{"compound": "RbAgReBr₆", "space_group": "P3̄1c, no. 163", "method": "r2SCAN+rVV10", "electron occupation of the 4p subshell per bromine atom": 5.4, "centroid of the occupied Br 4p PDOS (E_VBM = 0) [eV]": -2.45}
{"compound": "Nb2PtS5", "space_group": "C2/m", "method": "r2SCAN", "electron occupation of the 5d subshell per platinum atom": 8.6, "band center ε_5d − EF of occupied Pt states [eV]": -3.40, "electron occupation of the 4d subshell per niobium atom": 4.0, "electron occupation of the 3p subshell per sulfur atom": 4.4, "band center ε_3p − EF of occupied S states [eV]": -3.62}
{"compound": "Sc₆Co₅Cu", "space_group": "Immm, no. 71", "method": "r2SCAN", "electron occupation of the 3d subshell per scandium atom": 2.0, "band center ε_3d − EF of occupied Sc states [eV]": -1.80, "electron occupation of the 3d subshell per cobalt atom": 7.9, "band center ε_3d − EF of occupied Co states [eV]": -1.82, "electron occupation of the 3d subshell per copper atom": 9.7, "band center ε_3d − EF of occupied Cu states [eV]": -3.49}
{"compound": "Zr₆IrBi₂", "space_group": "P6̄2m, no. 189", "method": "r2SCAN", "electron occupation of the 6p subshell per bismuth atom": 3.6, "band center ε_6p − EF of occupied Bi states [eV]": -3.53}
{"compound": "Ag₄Al₇", "space_group": "Cm, no. 8", "method": "r2SCAN", "electron occupation of the 4d subshell per silver atom": 9.7, "band center ε_4d − EF of occupied Ag states [eV]": -5.87, "electron occupation of the 3p subshell per aluminum atom": 2.3, "band center ε_3p − EF of occupied Al states [eV]": -4.32}
{"compound": "Li₆Hf₂ZrN₆", "space_group": "P3̄1m, no. 162", "method": "r2SCAN", "electron occupation of the 5d subshell per hafnium atom": 2.1, "centroid of the occupied Hf 5d PDOS (E_VBM = 0) [eV]": -3.01, "electron occupation of the 4d subshell per zirconium atom": 2.1, "centroid of the occupied Zr 4d PDOS (E_VBM = 0) [eV]": -3.01, "electron occupation of the 2p subshell per nitrogen atom": 4.5, "centroid of the occupied N 2p PDOS (E_VBM = 0) [eV]": -2.29}
{"compound": "Gd₃SbO₇", "space_group": "Cmcm, no. 63", "method": "r2SCAN", "electron occupation of the 5d subshell per gadolinium atom": 1.1, "centroid of the occupied Gd 5d PDOS (E_VBM = 0) [eV]": -2.51, "electron occupation of the 4f subshell per gadolinium atom": 7.1, "centroid of the occupied Gd 4f PDOS (E_VBM = 0) [eV]": -2.33, "electron occupation of the 5s subshell per antimony atom": 0.7, "centroid of the occupied Sb 5s PDOS (E_VBM = 0) [eV]": -8.00}
{"compound": "SrCo₃O(PO₄)₃", "space_group": "P2₁/m, no. 11", "method": "r2SCAN+U", "electron occupation of the 3d subshell per cobalt atom": 6.8, "centroid of the occupied Co 3d PDOS (E_VBM = 0) [eV]": -4.07, "electron occupation of the 3p subshell per phosphorus atom": 1.0, "centroid of the occupied P 3p PDOS (E_VBM = 0) [eV]": -5.18, "electron occupation of the 2p subshell per oxygen atom": 5.1, "centroid of the occupied O 2p PDOS (E_VBM = 0) [eV]": -2.99}
{"compound": "RbK₂GaSb₂", "space_group": "Ibam, no. 72", "method": "r2SCAN+rVV10", "electron occupation of the 4p subshell per rubidium atom": 6.0, "centroid of the occupied Rb 4p PDOS (E_VBM = 0) [eV]": -12.42, "electron occupation of the 3p subshell per potassium atom": 6.0, "centroid of the occupied K 3p PDOS (E_VBM = 0) [eV]": -14.71, "electron occupation of the 4s subshell per gallium atom": 1.2, "centroid of the occupied Ga 4s PDOS (E_VBM = 0) [eV]": -6.10}
{"compound": "NbVRu₂Sb₂", "space_group": "Pm, no. 6", "method": "r2SCAN", "electron occupation of the 4d subshell per niobium atom": 4.1, "centroid of the occupied Nb 4d PDOS (E_VBM = 0) [eV]": -2.24, "electron occupation of the 3d subshell per vanadium atom": 3.8, "centroid of the occupied V 3d PDOS (E_VBM = 0) [eV]": -1.48, "electron occupation of the 4d subshell per ruthenium atom": 7.5, "centroid of the occupied Ru 4d PDOS (E_VBM = 0) [eV]": -2.51}
{"compound": "LaNi4In", "space_group": "Cmmm", "method": "r2SCAN", "electron occupation of the 5d subshell per lanthanum atom": 2.4, "band center ε_5d − EF of occupied La states [eV]": -2.71, "electron occupation of the 4f subshell per lanthanum atom": 0.2, "band center ε_4f − EF of occupied La states [eV]": -1.76, "electron occupation of the 3d subshell per nickel atom": 8.9, "band center ε_3d − EF of occupied Ni states [eV]": -1.73}
{"compound": "Mn3FeIr12", "space_group": "P4/mmm", "method": "r2SCAN", "electron occupation of the 3d subshell per manganese atom": 5.6, "band center ε_3d − EF of occupied Mn states [eV]": -2.87, "electron occupation of the 3d subshell per iron atom": 6.5, "band center ε_3d − EF of occupied Fe states [eV]": -3.53, "electron occupation of the 5d subshell per iridium atom": 7.9, "band center ε_5d − EF of occupied Ir states [eV]": -3.51}
{"compound": "Ba₂GaSbO", "space_group": "P2₁/m, no. 11", "method": "r2SCAN+rVV10", "electron occupation of the 5s subshell per antimony atom": 1.7, "centroid of the occupied Sb 5s PDOS (E_VBM = 0) [eV]": -8.92, "electron occupation of the 5p subshell per antimony atom": 4.3, "centroid of the occupied Sb 5p PDOS (E_VBM = 0) [eV]": -1.92, "electron occupation of the 2p subshell per oxygen atom": 5.1, "centroid of the occupied O 2p PDOS (E_VBM = 0) [eV]": -3.99}
{"compound": "CsReCl₂F₆", "space_group": "P2₁/c, no. 14", "method": "r2SCAN", "electron occupation of the 5p subshell per cesium atom": 6.0, "centroid of the occupied Cs 5p PDOS (E_VBM = 0) [eV]": -7.52, "electron occupation of the 5d subshell per rhenium atom": 4.0, "centroid of the occupied Re 5d PDOS (E_VBM = 0) [eV]": -4.99, "electron occupation of the 3p subshell per chlorine atom": 4.8, "centroid of the occupied Cl 3p PDOS (E_VBM = 0) [eV]": -4.05}
{"compound": "C₁₂H₁₅NO₆", "space_group": "P2₁, no. 4", "method": "r2SCAN+rVV10", "electron occupation of the 2p subshell per carbon atom": 2.6, "centroid of the occupied C 2p PDOS (E_VBM = 0) [eV]": -4.82, "electron occupation of the 1s subshell per hydrogen atom": 0.6, "centroid of the occupied H 1s PDOS (E_VBM = 0) [eV]": -5.15, "electron occupation of the 2p subshell per oxygen atom": 4.4, "centroid of the occupied O 2p PDOS (E_VBM = 0) [eV]": -3.35}
{"compound": "HfZrNi4Al2", "space_group": "P-6m2", "method": "r2SCAN", "electron occupation of the 5d subshell per hafnium atom": 3.1, "band center ε_5d − EF of occupied Hf states [eV]": -2.54, "electron occupation of the 4d subshell per zirconium atom": 3.1, "band center ε_4d − EF of occupied Zr states [eV]": -2.34, "electron occupation of the 3d subshell per nickel atom": 8.8, "band center ε_3d − EF of occupied Ni states [eV]": -2.11}
{"compound": "(XeF₂)(N₂O₄)", "space_group": "P1̄, no. 2", "method": "r2SCAN+rVV10", "electron occupation of the 2p subshell per fluorine atom": 5.5, "centroid of the occupied F 2p PDOS (E_VBM = 0) [eV]": -3.06}
{"compound": "HfRh₂", "space_group": "Pnma, no. 62", "method": "r2SCAN", "electron occupation of the 5d subshell per hafnium atom": 2.8, "band center ε_5d − EF of occupied Hf states [eV]": -3.05, "electron occupation of the 4d subshell per rhodium atom": 8.3, "band center ε_4d − EF of occupied Rh states [eV]": -2.63}
{"compound": "La4Ir2Ag", "space_group": "R-3m", "method": "r2SCAN+rVV10", "electron occupation of the 5d subshell per lanthanum atom": 2.1, "band center ε_5d − EF of occupied La states [eV]": -2.30, "electron occupation of the 4f subshell per lanthanum atom": 0.2, "band center ε_4f − EF of occupied La states [eV]": -2.33, "electron occupation of the 5d subshell per iridium atom": 8.0, "band center ε_5d − EF of occupied Ir states [eV]": -2.76}
{"compound": "C5H5Ag2Cl2NS", "space_group": "P21/c", "method": "r2SCAN+rVV10", "electron occupation of the 4d subshell per silver atom": 9.9, "centroid of the occupied Ag 4d PDOS (E_VBM = 0) [eV]": -2.54, "electron occupation of the 2p subshell per carbon atom": 2.6, "centroid of the occupied C 2p PDOS (E_VBM = 0) [eV]": -5.78, "electron occupation of the 2p subshell per nitrogen atom": 3.0, "centroid of the occupied N 2p PDOS (E_VBM = 0) [eV]": -7.17}
{"compound": "Co2AuSn4", "space_group": "R-3m", "method": "r2SCAN", "electron occupation of the 3d subshell per cobalt atom": 8.1, "band center ε_3d − EF of occupied Co states [eV]": -1.30, "electron occupation of the 5d subshell per gold atom": 9.6, "band center ε_5d − EF of occupied Au states [eV]": -5.04, "electron occupation of the 5s subshell per tin atom": 1.5, "band center ε_5s − EF of occupied Sn states [eV]": -7.52}
{"compound": "YAu₂Sb", "space_group": "R3m, no. 160", "method": "r2SCAN", "electron occupation of the 4d subshell per yttrium atom": 2.1, "band center ε_4d − EF of occupied Y states [eV]": -2.95, "electron occupation of the 5d subshell per gold atom": 9.7, "band center ε_5d − EF of occupied Au states [eV]": -4.70, "electron occupation of the 5s subshell per antimony atom": 1.7, "band center ε_5s − EF of occupied Sb states [eV]": -9.63}
{"compound": "Ba2SnSbS5", "space_group": "Cmc21", "method": "r2SCAN+rVV10", "electron occupation of the 5p subshell per barium atom": 6.0, "band center ε_5p − EF of occupied Ba states [eV]": -13.67, "electron occupation of the 5s subshell per tin atom": 1.4, "band center ε_5s − EF of occupied Sn states [eV]": -8.06, "electron occupation of the 5p subshell per tin atom": 2.0, "electron occupation of the 5s subshell per antimony atom": 1.9}
{"compound": "CsRb2CuO2", "space_group": "I4/mmm", "method": "r2SCAN+rVV10", "electron occupation of the 2p subshell per oxygen atom": 5.3, "centroid of the occupied O 2p PDOS (E_VBM = 0) [eV]": -2.31}
{"compound": "K₈BaSe₆", "space_group": "I4̄2m, no. 121", "method": "r2SCAN+rVV10", "electron occupation of the 3p subshell per potassium atom": 6.0, "band center ε_3p − EF of occupied K states [eV]": -13.56, "electron occupation of the 5p subshell per barium atom": 6.0, "band center ε_5p − EF of occupied Ba states [eV]": -12.31, "electron occupation of the 4p subshell per selenium atom": 5.2, "band center ε_4p − EF of occupied Se states [eV]": -0.88}
{"compound": "Ta₅Cr₄Rh", "space_group": "P4/mmm, no. 123", "method": "r2SCAN", "electron occupation of the 5d subshell per tantalum atom": 3.9, "band center ε_5d − EF of occupied Ta states [eV]": -2.43, "electron occupation of the 3d subshell per chromium atom": 5.2, "band center ε_3d − EF of occupied Cr states [eV]": -1.57, "electron occupation of the 4d subshell per rhodium atom": 8.2, "band center ε_4d − EF of occupied Rh states [eV]": -3.74}
{"compound": "L21 MnCo₂As", "method": "r2SCAN", "electron occupation of the 4p subshell per arsenic atom": 3.9, "band center ε_4p − EF of occupied As states [eV]": -5.78}
{"compound": "C₁₂H₁₇NO₄", "space_group": "C2/c, no. 15", "method": "r2SCAN+rVV10", "electron occupation of the 2p subshell per carbon atom": 2.8, "centroid of the occupied C 2p PDOS (E_VBM = 0) [eV]": -4.56, "electron occupation of the 1s subshell per hydrogen atom": 0.6, "centroid of the occupied H 1s PDOS (E_VBM = 0) [eV]": -5.09, "electron occupation of the 2p subshell per oxygen atom": 4.7, "centroid of the occupied O 2p PDOS (E_VBM = 0) [eV]": -2.61}
{"compound": "Cu₆Zn₃Ga₂", "space_group": "C2/m, no. 12", "method": "r2SCAN", "electron occupation of the 3d subshell per copper atom": 9.8, "band center ε_3d − EF of occupied Cu states [eV]": -3.33, "electron occupation of the 3d subshell per zinc atom": 10, "band center ε_3d − EF of occupied Zn states [eV]": -7.81, "electron occupation of the 4s subshell per gallium atom": 1.5, "band center ε_4s − EF of occupied Ga states [eV]": -7.00}
{"compound": "SrMnNpO₅", "space_group": "P1̄, no. 2", "method": "r2SCAN+U", "electron occupation of the 3d subshell per manganese atom": 5.1, "centroid of the occupied Mn 3d PDOS (E_VBM = 0) [eV]": -2.70, "electron occupation of the 6d subshell per neptunium atom": 1.7, "centroid of the occupied Np 6d PDOS (E_VBM = 0) [eV]": -4.37, "electron occupation of the 5f subshell per neptunium atom": 3.6, "centroid of the occupied Np 5f PDOS (E_VBM = 0) [eV]": -2.38}
{"compound": "La₂Ag₄Al₅", "space_group": "Fmmm, no. 69", "method": "r2SCAN", "electron occupation of the 3p subshell per aluminum atom": 2.4, "band center ε_3p − EF of occupied Al states [eV]": -3.08}
{"compound": "C₁₂H₁₅O₂S₄Sb", "space_group": "P1̄, no. 2", "method": "r2SCAN+rVV10", "electron occupation of the 2p subshell per carbon atom": 2.8, "centroid of the occupied C 2p PDOS (E_VBM = 0) [eV]": -4.74, "electron occupation of the 2p subshell per oxygen atom": 4.2, "centroid of the occupied O 2p PDOS (E_VBM = 0) [eV]": -5.30, "electron occupation of the 3p subshell per sulfur atom": 4.2, "centroid of the occupied S 3p PDOS (E_VBM = 0) [eV]": -2.01}